HSE06 run on interstitial F in a stack of amorphous HfO2 and amorphous SiO2 between TiN(001) electrodes with 1.7 more O per nm², 2.0 Å from the electrode's outer plane at interface 2 (with the amorphous SiO2), 8.6×10¹³ per cm² (remark: one site in one model; only its sign was checked against measurements) finished: shift of the electron barrier (positive if the effective work function rises) = 0.13 eV
r2SCAN+rVV10 run on a single Ir adatom on Al(111) under 3% of biaxial compression finished: distance to the nearest Al atom (at the easiest hop's saddle) = 2.26 Å, height above the clean surface's outermost atom (at the easiest hop's saddle) = 1.51 Å, magnitude of its Hirshfeld spin moment (at the easiest hop's saddle) = 0.00 μB
LDA on PBEsol geometries run on triniobium aluminide (Pm-3n), site-exchange disorder, chemical long-range order 0.00 on a scale from 0 for random to 1 for ordered finished: density of states at the Fermi level = 0.89 states/(eV atom), energy above the perfect crystal = 0.138 eV/atom
r2SCAN run on indium zinc oxide (amorphous, 1 In per 1 Zn), O atom (bonded to 3 In and 1 Zn at 1.98 to 2.48 Å), pristine, quenched model 7 (remark: such values missed their lab check; a learned potential made the glass) finished: quadrupole coupling C_Q of ¹⁷O = -1.49 MHz, field-gradient asymmetry η = 0.38
a mean-field microkinetic model on rev-vdW-DF2 (worse than guessing on published processes) run on thermal ALD of TaN on N-terminated ε-TaN(10-11) from Ta(CH3)3Cl2, then H2, then NH3, doses: 10 Pa for 2 s then 100 Pa for 10 s then 100 Pa for 10 s, with 5 s purges (remark: this model missed its lab check; the model lacks some of a nitride's states, so a lack of growth may be false; growth from the precursor alone may be false; the model has no sink for the precursor's carbon, so any that stays limits growth; by-products leave only because the model's crowding weakens their binding; self-limited growth; the amount may depend on the film's assumed reach) finished: net N growth per cycle (400 °C) = 3.2 atoms/nm², net Ta growth per cycle (400 °C) = 2.8 atoms/nm²
PBEsol ΔSCF on r2SCAN+rVV10 geometries run on bare, unpassivated (0001) surface of the α polymorph of Al2O3, In atom (bonded to 3 Cl, and to 3 O of the surface) of intact adsorbed InCl3, coverage 0.73 × 10¹⁴ cm⁻² (remark: its lab check passed, but had no case like this; its calibration, in a metal, may not carry over) finished: core-level In 3d5/2 binding energy (from the vacuum level of the adsorbate-free surface, calibrated to one measured line) = 451.02 eV
DD-PBE0 on r2SCAN geometries run on interstitial Pt in amorphous InGaZnO4, defect charge +2, ensemble average over cells (remark: not checked against measurements; a learned potential made the glass) finished: barrier to migrate 10 Å from its lowest site = 3.33 eV
HSE06 on r2SCAN+rVV10 geometries run on TiO2 (α-PbO2 prototype, 16 f.u.) with 1 Ga-for-Ti and 1 V-for-Ti substitutions, most favorable arrangement found, C2 symmetry, no external stress (remark: not checked against measurements; the α-PbO2-type cell's phonons weren't tested) finished: calculated band gap = 3.59 eV
r2SCAN run on gallium zinc oxide (amorphous, 5 Ga per 1 Zn), Ga atom (bonded to 4 O at 1.82 to 1.85 Å), pristine, quenched model 4 (remark: such values missed their lab check; a learned potential made the glass; the sign means little, as η is near 1) finished: quadrupole coupling C_Q of ⁷¹Ga = 7.2 MHz, field-gradient asymmetry η = 0.91
RPBE at r2SCAN's lattice run on zircon-type hafnium(IV) silicate, complex formed by phosphorus substituting for silicon and phosphorus substituting for silicon (PSi–PSi), defect charge 0, C1 point symmetry (remark: the structure may be metastable in r2SCAN) finished: mean distance from P to 4 O neighbours (for the defect's P with the shorter distance to its nearest O) = 1.549 Å, mean distance from P to 3 O neighbours (for the defect's P with the longer distance to its nearest O) = 1.595 Å
LAK on r2SCAN geometries run on amorphous In-Ga-Zn-O (In:Ga:Zn = 4:2:3), Ga atom (bonded to 4 O; 3.92 Å from the defect) at an O vacancy (charge +2; the missing O was bonded to 4 In; nearest metals In at 2.3 Å, In at 2.5 Å, In at 2.6 Å, Zn at 3.2 Å and In at 3.4 Å) (remark: such values missed their lab check; a learned potential made the glass) finished: quadrupole coupling C_Q of ⁷¹Ga = -13.6 MHz
HISS + one-dimensional multiphonon theory with HSE06 coupling run on A-type lanthanum sesquioxide, vanadium substituting for lanthanum, spin state with total moment 0 μB for defect charge +2 and 1 μB for defect charge +1 (remark: from an extrapolated curve; other routes probably dominate; depends on where the coupling is taken; such values missed their lab check badly, and real capture can be far faster) finished: direct multiphonon capture cross-section at 300 K (electron capture at charge +2) = 4.3e-20 cm²
optB88-vdW on rev-vdW-DF2 geometries run on bare RuAl(110), ordered monolayer of the amine C4H11N (R-NH2 → RNH2*, R = butyl), 3.19 molecules per nm², 2 per cell (remark: this kind of calculation missed its lab check; r2SCAN+rVV10's magnetism here may be an artefact; such changes were mostly too negative; noisy by about 0.05 eV) finished: change in work function on coating = -2.30 eV
ωB97M-V//ωB97X-D3(BJ) run on gas-phase dissociation La(NH2)(NMe2)2 → La(NMe2)2 + NH2 (remark: not checked against measurements) finished: bond dissociation energy at 0 K = 4.06 eV
optB88-vdW on rev-vdW-DF2 geometries run on bare Ni(111), ordered monolayer of the alkyne C12H5F17 (R-C≡CH → RCC* + ½ H2, R = 1H,1H,2H,2H-perfluorodecyl), 2.75 molecules per nm², 1 per cell (remark: not checked against measurements; uncertain by about 0.2 μB) finished: change in the ferromagnetic slab's spin moment on coating = -1.5 μB per molecule
optB88-vdW//rev-vdW-DF2 run on reaction W(C6H6)2(g) + 15/2 O2(g) → W(s) + C6H6(g) + 6 CO2(g) + 3 H2O(g) (remark: this method missed its lab check, putting depositions too far uphill) finished: electronic reaction energy = -33.43 eV, reaction free energy with each gas at 1 bar (200 °C) = -34.15 eV, reaction free energy with each gas at 1 bar (300 °C) = -34.36 eV, reaction free energy with each gas at 1 bar (400 °C) = -34.56 eV
HSE06 on r2SCAN geometries run on gallium zinc oxide (amorphous, 1 Ga per 5 Zn), O atom (bonded to 4 Zn; 2.59 Å from the defect) at an O vacancy holding two H (charge 0; as two H on metals; the missing O was bonded to 4 Zn; nearest metals Zn at 1.6 Å, Zn at 2.1 Å, Zn at 2.1 Å, Zn at 2.7 Å and Zn at 3.5 Å) (remark: such values missed their lab check; a learned potential made the glass; includes a lasting rearrangement of the glass) finished: quadrupole coupling C_Q of ¹⁷O = -1.91 MHz
HSE06 run on an As vacancy with added F near the interface of Al2O3 on As-terminated GaAs(001), 0.7 Å into the GaAs from interface 1, the upper As-terminated (001) face of GaAs against Al2O3 (remark: one site in one model; its depth differs with its charge) finished: net spin moment (charge state +1) = 1 μB, length of the F atom's shortest bond, to Al (charge state +1) = 1.756 Å, intrinsic atomic orbital (IAO) charge of the F atom (charge state +1) = -0.49 e, largest Hirshfeld spin of one atom, on Ga (charge state +1) = 0.42 μB
r2SCAN run on indium gallium oxide (amorphous, 1 In per 1 Ga), In atom (bonded to 6 O; to 5 O without the defect; 2.46 Å from the defect) at interstitial H (charge +1; as a hydroxyl; nearest metals In at 2.5 Å, In at 2.6 Å, In at 2.7 Å, Ga at 2.8 Å and Ga at 2.8 Å) (remark: such values missed their lab check, which had only other elements; a learned potential made the glass; includes a lasting rearrangement of the glass; the sign means little, as η is near 1) finished: quadrupole coupling C_Q of ¹¹⁵In = -193 MHz, field-gradient asymmetry η = 0.98
B3LYP-D4/C-PCM run on the transition state in the aqueous oxidation of the Si-Si bond of SiH2(SiH3)-SiH3 (a cluster model of silicon) by H2O2, no further explicit waters, etchant at 1 mol/L, one-step oxidation; at this point: 2 Si-O bonds form, Si-Si breaks and O-O breaks finished: Si-Si distance (bond to the leaving group) = 2.361 Å, magnitude of the imaginary frequency = 119 cm-1, Si-O distance (forming bond) = 2.859 Å, angle between the forming bond and the bond to the leaving group = 48 degrees
r2SCAN+rVV10 run on α-cristobalite SiO2(101) surface with 4.9 single silanol groups per nm², band of the rock of CH3 bonded to Si (mixed with the antisymmetric Si-C stretch of CH3 bonded to Si; the 2nd highest in wavenumber of 3 such; 2 modes per cell) at the reacting site before the step O-SiMe3* + GaMe3 → O-GaMe2* + SiMe4 (earlier: SiMe3(NMe2) binds at O-H and loses NMe2 as HNMe2), 1.6 nm² per periodic cell (remark: not checked against measurements) finished: infrared intensity (per cell, field normal to the surface) = 0.0 km/mol
r2SCAN+rVV10 on rev-vdW-DF2 geometries run on tetragonal W2N of β-Mo2N type, bare (001) surface, ordered monolayer of the amine C12H27N (R-NH2 → RNH2*, R = dodecyl) (remark: this kind of calculation missed its lab check) finished: packing density with the lowest energy per molecule (out of 3.64 and 5.46) = 3.64 molecules/nm²
rev-vdW-DF2 on r2SCAN+rVV10 geometries run on amorphous La2Si2O7, reaction La-O + NH3 → La-NH2 + H-O of one molecule with one La-O bond, at one 2.64 Å bond picked as typical, with the attacked La bonded to 8 O, and the leaving O to 1 Si and 3 La at angles of 94°, 98° and 113° to the bond (remark: the same calculation in r2SCAN+rVV10 missed its lab check on reaction energies; a learned potential made the glass; other bonds change too; the search is unsure in glasses with a metal; the attacked bond doesn't fully break) finished: reaction energy (from the free gas and the empty glass, negative if favourable) = 1.19 eV
TASK on r2SCAN geometries run on bulk ZnSe (F-43m) in which 3.12% of the selenium sites are occupied by bromine (impurity density 6.9×10²⁰ cm⁻³), without spin-orbit coupling, periodic arrangement of neutral dopant atoms, undoped bulk r2SCAN cell dimensions (remark: the same calculation in HSE06 missed its lab check; the sampled k-points may miss some valleys) finished: Fermi level above the valence band edge = 3.811 eV, rise of the absorption edge = 1.119 eV, optical effective mass of the electrons = 0.416 m_e, unscreened plasma energy = 1.51 eV
RPBE on r2SCAN geometries run on substitutional V on the Nb site in amorphous Ni60Nb40, site average (remark: not checked against measurements; a learned potential made the glass; only 2 sites gave a value) finished: substitution energy (against bulk V and bulk Nb) = 0.36 eV
PBEsol run on perovskite SrZrO3 with 1 Sc substituting for Zr and 1 H interstitial per 8 formula units, lowest-energy configuration found, zero stress, space group P1, pseudocubic axes with a ≤ b ≤ c (remark: the same calculation in r2SCAN+rVV10 missed its lab check; the cell is polar, so this may be a frozen ferroelectric's response) finished: soft-mode frequency along a = 215 cm-1, soft-mode frequency along b = 194 cm-1, soft-mode frequency along c = 117 cm-1, soft-mode share of the ionic permittivity along a = 0.10, soft-mode share of the ionic permittivity along b = 0.19, soft-mode share of the ionic permittivity along c = 0.17
r2SCAN+rVV10 run on bilayer of GaSe-type GaInS2 (S-Ga-In-S from the bottom) on GaSe sliding from AbbA BaaB to AbbA CbbC stacking, stacking notation starts at the bottom, capitals mark anions, common in-plane lattice imposed on the layers (remark: not checked against measurements) finished: lattice constant = 3.731 Å, biaxial strain of the GaSe layer = -0.54 %, biaxial strain of the GaSe-type GaInS2 (S-Ga-In-S from the bottom) layer = 0.57 %, magnitude of the electrostatic potential step across a lone GaSe-type GaInS2 layer on this lattice = 0.378 V, change in the electrostatic potential step (vacuum above minus below) = 11.2 mV, switchable 2D polarization (half the magnitude of the change in the vertical dipole per area) = 0.049 pC/m
PBE0-D3(BJ)//ωB97X-D3(BJ) run on the reactant complex of the gas-phase ligand exchange Sb(N(CH3)2)3 + BH3 → SbH(N(CH3)2)2 + BH2N(CH3)2, singlet (remark: not checked against measurements) finished: enthalpy at 298 K relative to the separated reactants = -163.6 kJ/mol
r2SCAN+rVV10 run on adsorbate-free rutile-type SnO2(110), reaction Sn* + GeCl4(g) → [1 Ge in Sn's place]* + SnCl4(g) at a top Sn atom (originally bonded to 5 O), 1.29 nm² slab cell (remark: not checked against measurements; sensitive to the slab's thickness) finished: reaction energy of the conversion = 0.32 eV
optB86b-vdW on r2SCAN geometries run on Ni-Al compound Ni2Al3 (P-3m1), vacancy-mediated migration of beryllium, occupying the Al lattice site, associated with a missing Al atom (remark: not checked against measurements; an upper bound; activation energies built on it missed their lab check) finished: migration barrier (within the (001) plane) = 0.91 eV, upper bound on the migration barrier (in all three dimensions) = 1.07 eV, top of the highest hop in which the guest moves (above the lowest guest-vacancy pair) = 0.90 eV
r2SCAN run on bixbyite diindium trioxide, complex formed by hydrogen at an interstitial site and nitrogen substituting for oxygen (H_i–N_O), spin state with total moment 1 μB for defect charge +3 and 0 μB for defect charge +2, metastable form of the defect at charge +3 (remark: it has rearranged away from the named sites; one charge is never the lowest (negative U); the pair isn't bound at some charges; one vibration describes it poorly; one charge would lose its carrier to a band; the host also self-traps holes; such barriers missed their lab check, and real ones can be far lower) finished: classical capture barrier from the configuration-coordinate curves (hole capture at charge +2) = 0.35 eV
r2SCAN-D4/SMD//B3LYP-D4 with 12 explicit outer waters run on the aqueous equilibrium [Mn(SO4)(H2O)5] + SO4²⁻ ⇌ [Mn(SO4)2(H2O)4]²⁻ + H2O, ligand, in any protonation state: sulfate (remark: the same calculation in ωB97M-V/SMD missed its lab check; the method's mean absolute error on like measurements is 2.9 log units) finished: log10 of the binding constant at 25 °C = -0.3